Calculated properties

[PBE+U] hexagonal CuGd3S7Si [P63]: calculated gap between filled and empty bands at the mesh's k-points, which can be wider than the band gap (0 if under 0.1 eV) = 1.55 eV
[PBE+U] trigonal O9Pb3V2Zn [P-3m1]: calculated gap between filled and empty bands at the mesh's k-points, which can be wider than the band gap (0 if under 0.1 eV) = 1.73 eV
[DFT-PBE] SmMn4Co8 [I4/mmm] (remark: 4f levels left out): calculated gap between filled and empty bands at the mesh's k-points, which can be wider than the band gap (0 if under 0.1 eV) = 0.00 eV
[DFT-PBE] Y2CoAl6Si4 [R-3m]: calculated gap between filled and empty bands at the mesh's k-points, which can be wider than the band gap (0 if under 0.1 eV) = 0.00 eV